With M06-SX, we obtain for TiVMoCo (F-43m) a theoretical band gap of 0.00 eV.